{"formula": "CsKSiF₂Br₂Cl₂", "sg": "F222", "xc": "DFT-PBEsol", "ω_max(Γ) of the simulation cell [cm^-1]": 834.1, "mixing enthalpy with respect to Fmmm Cs₂SiF₂Br₂Cl₂ and Fmmm K₂SiF₂Br₂Cl₂ [meV atom⁻¹]": 10.16}
{"formula": "Fe₄Co₃NiPt₄", "sg": "Imm2", "xc": "EAM (force field)", "ω_max(Γ) of the simulation cell [cm^-1]": 323.6, "mixing enthalpy with respect to P63/mmc FeCoPt and P63/mmc FeNiPt [meV atom⁻¹]": -0.065}
{"formula": "TiGe₂O₆", "sg": "C222", "xc": "DFT-PBEsol", "ω_max(Γ) of the simulation cell [cm^-1]": 995.3}
{"formula": "BaPbRu₂O₆", "sg": "P3m1", "xc": "MACE-MPA-0 (machine-learned potential)", "ω_max(Γ) of the simulation cell [cm^-1]": 599.8}
{"formula": "AgAuLiPO₄", "sg": "I-4", "xc": "DFT-PBEsol", "ω_max(Γ) of the simulation cell [cm^-1]": 944.2}
{"formula": "Hf₇TiCo₄Au₄", "sg": "Cm", "xc": "SevenNet-0 (machine-learned potential)", "ω_max(Γ) of the simulation cell [cm^-1]": 199.2}
{"formula": "BaSr₂Zr₂PbO₉", "sg": "P3m1", "xc": "MACE-MPA-0 (machine-learned potential)", "ω_max(Γ) of the simulation cell [cm^-1]": 749.6}
{"formula": "CsKPdH₆", "sg": "F-43m", "xc": "PET-MAD-S 1.6 (machine-learned potential)", "ω_max(Γ) of the simulation cell [cm^-1]": 2011, "mixing enthalpy with respect to Fm-3m K₂PdH₆ and Fm-3m Cs₂PdH₆ [meV atom⁻¹]": 21.93}
{"formula": "B1 MgS", "xc": "DFT-PBEsol", "ω_max(Γ) of the simulation cell [cm^-1]": 306.6}
{"formula": "Ti₃CuAg₂Al₉", "sg": "R3", "xc": "EAM (force field)", "ω_max(Γ) of the simulation cell [cm^-1]": 289.7, "mixing enthalpy with respect to P3m1 TiCuAl₃ and P3m1 TiAgAl₃ [meV atom⁻¹]": 9.653}
{"formula": "Ag₂Pt₂AlGa", "sg": "Pm", "xc": "SevenNet-l3i5 (machine-learned potential)", "ω_max(Γ) of the simulation cell [cm^-1]": 328.2}
{"formula": "Nb3VO10", "sg": "Pm", "xc": "PET-OMAD-S+D3(BJ) (machine-learned potential)", "ω_max(Γ) of the simulation cell [cm^-1]": 962.6, "mixing enthalpy with respect to P21/m V₂O₅ and P21/m Nb₂O₅ [meV atom⁻¹]": 26.54}
{"formula": "Sr₄SiGeF₁₆", "sg": "C2/m", "xc": "PET-MAD-S 1.6 (machine-learned potential)", "ω_max(Γ) of the simulation cell [cm^-1]": 812.4, "mixing enthalpy with respect to C2/m Sr₂SiF₈ and C2/m Sr₂GeF₈ [meV atom⁻¹]": 1.328}
{"formula": "Ta3W5", "sg": "Im-3m", "xc": "DFT-PBEsol", "ω_max(Γ) of the simulation cell [cm^-1]": 211.5, "alloy formation energy referenced to the Im-3m phases of tungsten and tantalum [meV atom⁻¹]": -103.9, "polycrystalline Poisson's ratio ν (Hill average)": 0.326, "polycrystalline longitudinal sound velocity [km s⁻¹]": 4.779, "speed of sound (shear waves, polycrystal) [km s⁻¹]": 2.428, "Debye temperature from elastic wave velocities [K]": 319.8}
{"formula": "Rb₅KMo₂Se₈", "sg": "P-42m", "xc": "MACE-MPA-0 (machine-learned potential)", "ω_max(Γ) of the simulation cell [cm^-1]": 307.7}
{"formula": "ordered KI₀.₅Br₁.₅", "sg": "C2/m", "xc": "WC", "ω_max(Γ) of the simulation cell [cm^-1]": 186.8}